DFT results

boundary diffusion of Hf in hcp Ru along the (10-11)[1-210] symmetric tilt boundary by DFT-PBEsol (remark: the same calculation in r2SCAN missed its lab check) → Hf–V pair migration energy along [1-210] (Ru sites) 2.14 eV, Hf–V pair migration energy along [10-1-2] (Ru sites) 3.01 eV